Simulation summary

* W segregated at the Σ5 (210)[001] symmetric tilt grain boundary in fcc Cu, one solute atom per 0.86 nm²: r2SCAN meta-GGA (remark: this method missed its lab check) E_seg at the most favorable segregation site, relative to a substitutional site in bulk Cu (negative if bound) -0.32 eV
* chlorine at the coincidence-lattice interface of copper (111) with the nitrogen-terminated (0001) face of WC-type TaN, one solute atom per 0.66 nm², matched at 4:3 surface cells, rotated by 30°, TaN strained by -0.6% and -0.6%: r2SCAN meta-GGA (remark: not checked against measurements; an idealized interface, with no sites tried inside the TaN) E_seg at the most favorable segregation site, relative to a substitutional site in bulk Cu (negative if bound) -0.24 eV
* Mg at the coincidence interface of Cu(111) with Ti-terminated TiN(111), substituting on the most open Cu site, one solute atom per 0.66 nm², matched at 4:3 surface cells, rotated by 30°, TiN strained by -2.4% and -2.4%: r2SCAN meta-GGA (remark: not checked against measurements; an idealized interface, with no sites tried inside the TiN) solute segregation energy, referenced to a substitutional site in bulk Cu (negative values favour segregation) 0.18 eV